* ordered Zr₀.₅Ti₀.₅Si (space group Pmn2₁), (110) surface, 9.7 Å film: DFT (LDA) surface energy 2.3 J/m²